| Formula | Space group | System | Theory | Remark | Result |
|---|---|---|---|---|---|
| reaction Pt(CH3)3(Cp)* → Pt(CH2)(CH3)2(Cp)* + H* on Si-terminated PtSi(011) (axes b < a < c) precovered with 2.5 H per nm² | - | slab area 1.58 × 10⁻¹⁴ cm² per cell | optB88-vdW//rev-vdW-DF2 | the same calculation in rev-vdW-DF2 missed its lab check on clean surfaces' barriers | activation barrier from the adsorbed reactant 0.99 eV; energy of the transition state less that on the clean surface, both relative to the gas -0.18 eV |
| cubic TiRu | Pm-3m | Mn diffusing by the vacancy mechanism, occupying the Ti lattice site, associated with a missing Ti atom | RPBE on r²SCAN geometries | not checked against measurements; may not be converged with the cell's size | solute-vacancy binding energy (positive if they attract) -0.21 eV |
| orthorhombic titanium disilicide | Cmcm | Ta-on-Si substitution, most favorable crystallographically distinct site | RPBE on r²SCAN geometries | not checked against measurements | solution energy (against bulk Ta and bulk Si) 1.13 eV |
| gas-phase dissociation Co(C2Me2)(CO)2(NO)⁻ → Co(C2Me2)(CO)2⁻ + NO | - | C2Me2: 2-butyne | ωB97M-V//ωB97X-D3(BJ) | not checked against measurements; the double hybrid and the other functionals disagree; spin-contaminated | dissociation energy at 0 K 0.51 eV |
| amorphous In-Zn oxide (In:Zn = 1:2) | - | O atom (of a hydroxyl; neighbours Zn at 2.05 Å (which has 4 O), In at 2.14 Å (5 O); H at 0.965 Å; 0.97 Å from the defect) at interstitial H (charge -1; as a hydroxyl; nearest metals Zn at 2.7 Å, In at 2.7 Å, Zn at 2.8 Å, Zn at 3.1 Å and Zn at 3.1 Å) | r²SCAN | such values missed their lab check; a learned potential made the glass; it may ionize in a larger cell; metals trap two of the electrons, and in HSE06 such forms are almost never as stable as charge +1; includes a lasting rearrangement of the glass | quadrupole coupling C_Q of ¹⁷O -6.97 MHz; field-gradient asymmetry η 0.85 |
| hexagonal tungsten monocarbide | P-6m2 | Be impurity, element-rich limits at μi = μi(pure element) or where a vacancy formation energy reaches zero, other compounds neglected | RPBE on r²SCAN geometries | the same calculation in r2SCAN missed its lab check; may not be converged with the cell's size; this route is in doubt | equilibrium activation energy of diffusion by W vacancies, from its most stable site (W-rich) 11.94 eV; equilibrium activation energy of diffusion by W vacancies, from its most stable site (C-rich) 11.13 eV |
| Ge(100)-(2×1):H with one H per dimer atom | - | etch step (*Ge)2(*GeH)Ge(OCH3) + HF(g) → (*Ge)2GeF(OCH3) + *GeH2 (HF breaking the Ge-Ge dimer bond), simulation box with 1.28 nm² in-plane area | transition-state theory on RPBE//r²SCAN+rVV10 | r2SCAN+rVV10 missed its lab check on barriers | log10 of the rate of crossing the barrier in s⁻¹ (from the gas at 1 Torr, per free site, 25 °C) -16.3; log10 of the rate of crossing the barrier in s⁻¹ (from the gas at 1 Torr, per free site, 250 °C) -7.9; log10 of the rate of crossing the barrier in s⁻¹ (from the gas at 1 Torr, per free site, 600 °C) -3.3; log10 of the rate constant of crossing the barrier in s⁻¹ (from the adsorbed state, 25 °C) -10.7; log10 of the rate constant of crossing the barrier in s⁻¹ (from the adsorbed state, 250 °C) -0.5 |
| hexagonal SnCo | P6/mmm | slip on (11-20) with slip vector [0001], interlayer distance across the slip plane: 1.31 Å | LDA on r²SCAN geometries | not checked against measurements | unstable stacking fault energy (relaxed only along the normal) 2443 mJ/m² |
| As vacancy near the pseudomorphic In₀.₅Ga₀.₅As/InP(001) interface | - | 6.6 Å deep in In₀.₅Ga₀.₅As from interface 1, site coordinated by 2 Ga and 2 In | TASK | one site in one model; one charge is only metastable; the same calculation in HSE06 missed its lab check | transition level above valence band of In0.5Ga0.5As (+3/+2) -0.24 eV; transition level above valence band of In0.5Ga0.5As (+3/+1) -0.51 eV; transition level above valence band of In0.5Ga0.5As (+2/+1) -0.77 eV |
| amorphous SiO2 with 4.1 OH per nm² | - | reaction (O)2AlCl* + H2O → (O)2Al(OH)* + HCl (co-reactant's ligand exchange; following O-H* + AlCl3 → O-AlCl2* + HCl and then O-H* + O-AlCl2* → (O)2AlCl* + HCl; the grafted Al is bonded to two O and one OH of the surface), 1.45 nm² cell | rev-vdW-DF2//r²SCAN+rVV10 | not checked against measurements; includes a rearrangement of the surface; one patch of a glass that a learned potential made | adsorption energy before reaction (negative if bound) -1.28 eV |
| a-InGaZnO (In:Ga:Zn = 2:1:1) | - | Ga atom (bonded to 4 O; to 5 O without the defect; 2.50 Å from the defect) at an O vacancy (charge +2; the missing O was bonded to 2 In and 1 Ga; nearest metals In at 2.0 Å, In at 2.3 Å, Ga at 2.5 Å, In at 3.1 Å and In at 3.4 Å) | r²SCAN | such values missed their lab check; a learned potential made the glass; includes a lasting rearrangement of the glass | quadrupole coupling C_Q of ⁷¹Ga -16.0 MHz; field-gradient asymmetry η 0.81 |
| orthorhombic hafnium(IV) oxide | Pca2₁ | Ti-on-Hf substitution next to a Mg-on-Hf substitution, ground-state structure at each charge state q | HSE | the pair may not be bound; the supercell may bias an open shell's anisotropy; not checked against measurements | lowest principal value of the elastic dipole (positive if it expands the crystal) (charge -3, Fermi level at the valence band top) -0.5 eV; middle principal value of the elastic dipole (positive if it expands the crystal) (charge -3, Fermi level at the valence band top) 7.5 eV; highest principal value of the elastic dipole (positive if it expands the crystal) (charge -3, Fermi level at the valence band top) 9.0 eV |
| SiH₃SiHSiH₃ on EtCp-precovered (1.9 nm⁻²) Co/Si-terminated CoSi(100) | - | slab area 1.56 × 10⁻¹⁴ cm² per cell | optB88-vdW//rev-vdW-DF2 | the same calculation in rev-vdW-DF2 missed its lab check on clean surfaces | formation energy (against SiH4(g) and H2(g)) -2.55 eV |
| amorphous Ga2O3 | - | O atom (bonded to 3 Ga; 3.77 Å from the defect) at an O vacancy holding one H (charge -1; as H on metal; the missing O was bonded to 3 Ga; nearest metals Ga at 1.9 Å, Ga at 2.0 Å, Ga at 2.2 Å, Ga at 3.0 Å and Ga at 3.2 Å) | r²SCAN | not checked against measurements; a learned potential made the glass; metals trap two of the electrons; without the cell's charged background, about 0.2 eV higher per unit of positive charge; with the core hole its sign may differ | initial-state O 1s binding-energy shift (relative to its element's mean in the defect-free film) 0.06 eV; initial-state O 1s binding-energy shift (relative to the same atom without the defect) 0.33 eV |
| monoclinic (P21/c) Hf0.5Zr0.5O2 with Eu on 18.8% of the cation sites and compensating vacancies on 4.69% of the O sites | - | stress-free, one quasi-random Hf13Zr13Eu6O61 cell | HSE06 on r²SCAN+rVV10 geometries | not checked against measurements; the polar phase is strongly distorted; a more distorted form of the stress-free polar phase is lower | energy relative to the polar Pca21 phase -31.9 meV per formula unit |
| Si₂H₆* → 2 SiH₃* reaction on the mixed nickel/silicon-terminated NiSi(111) carrying 1.7 CH₂CHCH₂ nm⁻² | - | slab area 1.16 × 10⁻¹⁴ cm² per cell | harmonic transition-state theory on RPBE//rev-vdW-DF2 | the saddle has no imaginary mode on a rigid slab; the surface itself rearranges; an earlier saddle may be higher | log10 of the backward rate constant in s⁻¹ (300 °C, per site at unit coverages) -4.3; log10 of the reaction probability per collision from the gas (300 °C, if the layer doesn't block it) -10.7 |
| indium in place of an niobium atom in amorphous Ni₆₀Nb₄₀ | - | mean across local environments, one per site | PBEsol on r²SCAN geometries | the same calculation in r2SCAN missed its lab check; a learned potential made the glass; only 2 sites gave a value; sites were chosen for an easy hop of the host's atom | activation energy of the vacancy hop relative to Nb's own (barrier difference less binding) -0.49 eV |
| pristine (110) facet of rutile-type TiO₂ | - | surface Ti atom (bonded to 5 O, and to Cl of the adsorbate; 1.3 Å below the adsorbate-free surface's top heavy atom; one of 3 alike) beside the adsorbed product of the step TiCl4 → TiCl3* + Cl*, adsorbate coverage of 0.87 per nm² | r²SCAN+rVV10 | the product may have lower forms | shortest bond length Ti-O 1.88 Å; longest bond length Ti-O 1.98 Å; bond length Ti-Cl (to the adsorbate) 2.52 Å |
| reaction ScCp2Cl* → ScCp2* + Cl* on Al/Sc-terminated Al3Sc(111) precovered with 6.9 Cl per nm² | - | slab area 2.03 × 10⁻¹⁴ cm² per cell | optB88-vdW//rev-vdW-DF2 | the same calculation in rev-vdW-DF2 missed its lab check on clean surfaces' barriers; an adsorbed state may be short-lived; the barrier may be too high, as the path starts above the reactants' lowest state | activation barrier from the adsorbed reactant 0.93 eV |
| bare tetragonal SrTiO3(001), SrO-ended | - | ordered monolayer of the thiol C6H6S (R-SH → RS* + H*, R = phenyl, H* on a surface anion), 1-molecule cell, 3.3 molecules/nm² | r²SCAN+rVV10 on rev-vdW-DF2 geometries | not checked against measurements | reaction energy per molecule (from the uncoated surface and the gas, negative if favourable) -1.90 eV |
| bilayer of GaSe-type In2SSe (S-In-In-Se from the bottom) in AbbA BccB stacking | - | bottom-up stacking notation, uppercase anions | LDA | not checked against measurements | valence band maximum relative to the vacuum above -5.831 eV; conduction band minimum relative to the vacuum above -4.640 eV |
| zinc substituting for aluminum near the interface of amorphous Al₂O₃ on amorphous In₃GaZn₂O₈ | - | z = 0.7 Å into a-Al₂O₃ (z = 0 at interface 2), bonding neighbors: 5 O | HSE | one site in one model | net spin moment (charge state 0) 1 μB; length of the Zn atom's shortest bond, to O (charge state 0) 1.882 Å; intrinsic atomic orbital (IAO) charge of the Zn atom (charge state 0) 1.67 e; largest Hirshfeld spin of one atom, on O (charge state 0) 0.31 μB |
| indium zinc oxide (amorphous, 5 In per 1 Zn) | - | In atom (bonded to 5 O at 2.04 to 2.29 Å), non-defective cell, melt-quench realization 7 | r²SCAN | such values missed their lab check, which had only other elements; a learned potential made the glass | quadrupole coupling C_Q of ¹¹⁵In 218 MHz; field-gradient asymmetry η 0.50 |
| amorphous In-Ga-Zn oxide (In:Ga:Zn = 10:1:1) | - | In atom (with a share of the trapped electrons; neighbours O at 2.14, 2.20, 2.22 and 2.35 Å; nearest metal In at 2.92 Å; 1.78 Å from the defect) at an O vacancy with one H 2.1 Å away (charge -1; as H on metal; the missing O was bonded to 3 In and 1 Zn; the metals nearest to the vacant site are In at 1.6 Å, In at 1.8 Å, Zn at 2.4 Å, In at 2.8 Å and In at 3.5 Å) | HSE06 ΔSCF on r²SCAN geometries | not checked against measurements; a learned potential made the glass; it may ionize in a larger cell; metals trap two of the electrons, and in HSE06 such forms are almost never as stable as charge +1; without the cell's charged background, about 0.2 eV higher per unit of positive charge | core-level In 3d binding-energy shift (relative to its element's mean in the defect-free film) -0.28 eV |
| a single Pb adatom on Si(100)-(2×1), with one Cl on each dimer atom | - | - | rev-vdW-DF2 | the same calculation in r2SCAN+rVV10 missed its lab check on metal adatoms; the adatom is metastable, as it's lower once it enters or rearranges the surface | adsorption energy from the free atom (negative if bound) -1.633 eV |
| AlN in the NaCl (B1) structure containing 12.5% zinc and 12.5% germanium on the metal sites | - | zero pressure, one Al₃₆Zn₆Ge₆N₄₈ SQS | r²SCAN | not checked against measurements | lattice constant a 4.093 Å |
| CuAu-type In₀.₅Ga₀.₅As | - | Hg-on-Ga substitution, In and Ga in alternate (001) planes (the real alloy is mostly random), charge -1, atom: In with 4 As at 2.59 to 2.64 Å, 4.2 Å from the defect | HSE06 ΔSCF on r²SCAN geometries | such values missed their lab check, which had only other elements; one k-point can split like atoms by about 0.3 eV | core-level In 3d binding-energy shift (relative to the perfect crystal) -0.27 eV |
| bulk MgF₂ crystal | P42/mnm | etch reaction MgF2(s) + NH3(g) → MgF(NH2)(g) + HF(g) | RPBE//r²SCAN+rVV10 | only r2SCAN+rVV10 has a lab check's verdict | overall reaction energy per atom removed 4.33 eV |
| Zn₂SnO₄ (P₄₁₂₂):Mo_Zn 12.5%, 3.1×10²¹ cm⁻³ | - | neutral dopants periodically arranged on sites with 6-fold oxygen coordination, undoped lattice constants from r2SCAN, SOC omitted | r²SCAN | not checked against measurements | shift of the conduction band edge on doping (aligned at the host's cores) -0.033 eV; spectral weight kept by the conduction band edge 94 %; share of the conduction band edge on Mo 4.0 %; spin splitting of the conduction band edge (minority minus majority) 0.041 eV |
| Mo(110) (clean surface) | - | surface Mo atom (bonded to 10 Mo, and to O of the adsorbate; 0.2 Å above the adsorbate-free surface's top heavy atom; one of 3 alike) beside intact adsorbed Hf(OtBu)4, adsorbate coverage of 0.65 per nm² | RPBE ΔSCF on r²SCAN+rVV10 geometries | its lab check passed, but had no case like this | core-level Mo 3d5/2 binding energy (from the Fermi level, calibrated to one measured line) 227.92 eV; core-level Mo 3d5/2 binding-energy shift (relative to the substrate's own line) 0.02 eV |
| gaseous AlMe2(NHMe) | - | name: dimethyl(methylamido)aluminium | binary-encounter-Bethe (BEB) theory on G0W0 levels//ωB97X-D3(BJ) | not checked against measurements | electron energy at the peak of the ionization cross section 69 eV |
| surface reaction SiH₄* + Cl* ⟶ SiH₃* + HCl* over Si-terminated NiSi₂(111) with 9.5 nm⁻² of preadsorbed Cl | - | slab area 1.15 × 10⁻¹⁴ cm² per cell | harmonic transition-state theory on rev-vdW-DF2 | this method missed its lab check on clean surfaces' barriers; the surface itself rearranges; the layer rearranges into a higher form than its reference, and a lower one may exist; the barrier may be too high, as the path starts above the reactants' lowest state | log10 of the backward rate constant in s⁻¹ (300 °C, per site at unit coverages) -8.6 |